Calculated properties

At the DFT-r2SCAN level, tetragonal Fe₂Sr₂OSe₂F₂ (I4/mmm) (temperature: 300 K) shows an ω at 50% κph accumulation (100 nm grains) of 82 1/cm and an ω at 90% κph accumulation (100 nm grains) of 231 1/cm.
According to r²SCAN+U, monoclinic Mn₃Ni₂O₈ (C2/m) (temperature: 600 K) has an ω at 50% κph accumulation (100 nm grains) of 107 1/cm and an ω at 90% κph accumulation (100 nm grains) of 287 1/cm.
At the DFT-r2SCAN level, half-Heusler HfNiSn (F-43m) (at 300 K) shows an ω at 50% κph accumulation (100 nm grains) of 91 1/cm and an ω at 90% κph accumulation (100 nm grains) of 158 1/cm.
According to r²SCAN+rVV10, Sr2Ca2As2O (I4/mmm) (at 600 K) has an ω at 50% κph accumulation (100 nm grains) of 73 1/cm and an ω at 90% κph accumulation (100 nm grains) of 271 1/cm.
According to DFT-r2SCAN, In2S3 (R-3) (at 300 K) has an ω at 50% κph accumulation (100 nm grains) of 46 1/cm and an ω at 90% κph accumulation (100 nm grains) of 126 1/cm.
At the r²SCAN+U level, cubic Co₃O₄ (Fd3̄m) (temperature: 300 K) shows an ω at 50% κph accumulation (100 nm grains) of 144 1/cm and an ω at 90% κph accumulation (100 nm grains) of 320 1/cm.
At the DFT-r2SCAN level, hexagonal La2O3 (P-3m1) (at 300 K) shows an ω at 50% κph accumulation (100 nm grains) of 87 1/cm and an ω at 90% κph accumulation (100 nm grains) of 304 1/cm.
According to DFT-r2SCAN, orthorhombic GaCa₃N₃ (Cmcm) (temperature: 300 K) has an ω at 50% κph accumulation (100 nm grains) of 99 1/cm and an ω at 90% κph accumulation (100 nm grains) of 302 1/cm.
According to DFT-r2SCAN, Sr4Zr4O11 (P1) (at 300 K) has an ω at 50% κph accumulation (100 nm grains) of 67 1/cm and an ω at 90% κph accumulation (100 nm grains) of 324 1/cm.
At the r²SCAN+rVV10 level, tetragonal CaSrTe₂ (P4/mmm) (temperature: 600 K) shows an ω at 50% κph accumulation (100 nm grains) of 63 1/cm and an ω at 90% κph accumulation (100 nm grains) of 107 1/cm.
At the DFT-r2SCAN level, monoclinic FeOSe (P2₁/c) (temperature: 300 K) shows an ω at 50% κph accumulation (100 nm grains) of 61 1/cm and an ω at 90% κph accumulation (100 nm grains) of 156 1/cm.
At the DFT-r2SCAN level, rhombohedral ZrMgO₃ (R3c) (temperature: 300 K) shows an ω at 50% κph accumulation (100 nm grains) of 106 1/cm and an ω at 90% κph accumulation (100 nm grains) of 307 1/cm.
According to DFT-r2SCAN, monoclinic HfTeO₅ (C2/c) (temperature: 600 K) has an ω at 50% κph accumulation (100 nm grains) of 102 1/cm and an ω at 90% κph accumulation (100 nm grains) of 307 1/cm.
At the r²SCAN+U level, monoclinic MnZnY₂O₆ (P2₁/c) (temperature: 300 K) shows an ω at 50% κph accumulation (100 nm grains) of 84 1/cm and an ω at 90% κph accumulation (100 nm grains) of 256 1/cm.
At the DFT-r2SCAN level, MgZnS2 (Pna21) (at 300 K) shows an ω at 50% κph accumulation (100 nm grains) of 71 1/cm and an ω at 90% κph accumulation (100 nm grains) of 155 1/cm.
At the DFT-r2SCAN level, tetragonal VTaCu₆S₈ (P4̄m2) (temperature: 600 K) shows an ω at 50% κph accumulation (100 nm grains) of 44 1/cm and an ω at 90% κph accumulation (100 nm grains) of 71 1/cm.